| Formula | Symmetry | Case | Theory | Remark | Result |
|---|---|---|---|---|---|
| FeCo9 | P-6m2 | - | AM05 | - | density of states N(E) averaged over approximately E$_{F}$ ± 0.4 eV 1.136 states/eV per atom; degree of spin polarisation around E$_{F}$ -35.01 %; maximum atom-resolved spin moment 2.200 μ_B |
| Nb$_{14}$WFe | P4/mmm | neutral antisite Fe on the Nb sublattice (site 1 of 5), 32-atom cell, from the pure elements | r2SCAN+rVV10 | doubtful: it includes the strain energy of another functional's geometry | E$_{form}$ 0.9 eV |
| KGdPdO$_{3}$ | C2/m | (100)-oriented surface, 18.8 Å film | DFT (r2SCAN) | doubtful: it includes the strain energy of another functional's geometry | surface formation energy 0.7 J/m2 |
| CdZnSeTe | I212121 | neutral Se vacancy (site 1 of 2), 32-atom cell, from the pure elements | optB88-vdW | doubtful: it includes the strain energy of another functional's geometry | E$_{form}$ 2.7 eV |
| Li$_{4}$CdP$_{2}$ | R-3m | neutral antisite Li on the Cd sublattice, 28-atom cell, from the pure elements | PET-OMat-S+D3(BJ) (machine-learned potential) | - | E$_{form}$ 0.3 eV |
| NaC$_{4}$N$_{3}$ | P-1 | B on the C site (site 2 of 4), 12.5% B | DFT (PBEsol) | doubtful | M$_{tot}$ per cell 0.332 μ_B; maximum atom-resolved spin moment 0.040 μ_B |
| Rh$_{3}$CoAl$_{4}$ | P4/mmm | neutral antisite Rh on the Al sublattice (8-fold site), 32-atom cell, from the pure elements | DFT (r2SCAN) | - | E$_{form}$ 3.3 eV |
| SrCuO$_{2}$ | Cmcm | (100)-oriented surface, 7.2 Å film | DFT (PBEsol) | - | density of states N(E) averaged over approximately E$_{F}$ ± 0.2 eV 0.232 states/eV per atom |
| NbSnS2Se2 | P-3m1 | Sb substituting for Sn, 1 in 4 | r2SCAN+D3(BJ) | - | density of states N(E) averaged over approximately E$_{F}$ ± 0.4 eV 0.370 states/eV per atom |
| MgAu2Sn | Fm-3m | (110) surface, 9.5 Å film | optB86b-vdW | doubtful: it includes the strain energy of another functional's geometry | surface formation energy 0.7 J/m2 |
| SrNbO$_{3}$ | R-3c | - | DFT (r2SCAN) | - | cell parameter a 5.710 Å; c 13.92 Å; ρ$_{calc}$ 5.793 g/cm3; mean nearest-neighbour distance 2.152 Å; shortest nearest-neighbor distance 2.025 Å |
| γ-Ti$_{3}$O$_{5}$ | - | Ca on the Ti site (site 2 of 2), 1 in 12 | DFT (r2SCAN) | - | substitution energy E$_{sub}$ -0.5 eV |
| BaBOF$_{3}$ | P2$_{1}$/c | Cl on the F site (site 1 of 3), 1 in 24 | hybrid DFT (HSE06) | - | calculated widest band gap in the vicinity of the Fermi level 8.398 eV; calculated ε(lowest unoccupied) − ε(highest occupied) 8.398 eV |
| HfSn2S4Se2 | C2/m | sheet, 2 layers | HSE12s | - | electron affinity (EA) 5.4 eV |
| TaWMoSi$_{6}$ | I4mm | neutral Si-site vacancy (next to 4 Mo, 5 Si and 1 W), 36-atom cell | DFT (r2SCAN) | - | density of states N(E) averaged over approximately E$_{F}$ ± 0.4 eV 0.303 states/eV per atom |
| Pb$_{6}$S$_{2}$SeTe$_{3}$ | C2/m | (010)-oriented surface, 6.6 Å film | hybrid DFT (HSE06) | - | calculated direct gap E$_{g}$,dir 0.511 eV |